Computed values

## Mg2Pd3AuZn10 [Cm]
HSE12s+SOC results
remark: doubtful: it includes the strain energy of another functional's geometry
mixing energy relative to MgPd$_{2}$Zn$_{5}$ and MgAu$_{2}$Zn$_{5}$ in the Immm structure: 0.968 meV per atom

## monoclinic Mg$_{2}$PdAu$_{3}$Zn$_{10}$ [Cm]
BEEF-vdW results
remark: doubtful: it includes the strain energy of another functional's geometry
mixing energy relative to MgPd$_{2}$Zn$_{5}$ and MgAu$_{2}$Zn$_{5}$ in the Immm structure: 3.252 meV per atom